Calculated properties

At the r²SCAN level, Ni2MoSi2 [P2_1/c] shows a density of 7.53 g/cm³, an energy above competing phases of 35 meV/atom, a cohesive energy of 5.33 eV/atom and a states at Fermi level of 0.39 per eV per atom.

At the revTPSS level, NiFe3NbSc [R3m] shows a largest atomic moment of 1.56 μB, a magnetisation of 0.00 T, a size of the spin polarisation at Fermi level of 0.00 % and a lead of parallel spins over the best other order of -29 meV per magnetic atom.

According to r²SCAN+rVV10, La2PNSe4 [P2_1] has a calculated band gap of 0.41 eV.

At the SCAN level, Hg2CsO2 [P-1] shows a calculated band gap of 1.89 eV.

Experiment gives CoFe2O4 (Fd-3m) a saturation magnetisation of 0.5 T (inverse spinel, 290 K, saturation flux density). At the r²SCAN+U level, spinel CoFe2O4 [Fd-3m] shows a largest atomic moment of 4.00 μB, a magnetisation of 1.08 T and a lead of parallel spins over the best other order of -93 meV per magnetic atom.

At the r²SCAN+DMFT at 600 K with a fixed double counting, paramagnetic level, RuFe3Ca2Ge4 [P1] (double counting: fixed, bands: r2scan, kelvin: 600) shows a paramagnet's gap by DMFT of 0.0 eV, a paramagnet's largest lasting local moment along one axis by DMFT of 1.50 μB and a largest instantaneous local moment along one axis by DMFT of 2.19 μB.

According to r²SCAN, NiMn3Y2 [R-3m] has a bulk modulus of 66 GPa.

At the r²SCAN+rVV10 level, AuAs2P [I-42d] shows a formation energy of 0.15 eV/atom.

At the diffusion Monte Carlo on cohesion (with LDA's fixed nodes) level, SbPO4 (antimony phosphate) [P4/nmm] shows a cohesive energy by diffusion Monte Carlo of 4.76 eV per atom.

According to G0W0 from HSE06 with spin-orbit coupling, Ba2LiGe3 [P6/mmm] (start: HSE06) has a margin of the class by G0W0 of 0.09 eV.

According to r²SCAN, quaternary Heusler RuCoVSi has a formation energy of -0.54 eV/atom.

At the r²SCAN+U level, CuMgV2O6 [P2/c] (remark: the magnetic order is undecided) shows a net magnetic moment of 0.10 μB/atom.